La2Cu4Ga3Ge [No. 115] was studied in r²SCAN, where its average Bader volume of La equals 21.8 Å³, its average Bader volume of Cu equals 16.3 Å³, its average Bader volume of Ga equals 18.0 Å³ and its average Bader volume of Ge equals 19.9 Å³.
Within r²SCAN, Sr2Ca4As3F2 [No. 139] is found to have an average Bader volume of Sr of 21.3 Å³, an average Bader volume of Ca of 13.9 Å³, an average Bader volume of As of 45.2 Å³ and an average Bader volume of F of 14.0 Å³.
LaCu4Au [No. 216] was studied in r²SCAN, where its average Bader volume of La equals 18.8 Å³, its average Bader volume of Cu equals 13.5 Å³ and its average Bader volume of Au equals 22.2 Å³.
Within r2SCAN+rVV10, LaIBrF [No. 160] is found to have an average Bader volume of La of 19.7 Å³, an average Bader volume of I of 45.7 Å³, an average Bader volume of Br of 37.7 Å³ and an average Bader volume of F of 12.3 Å³.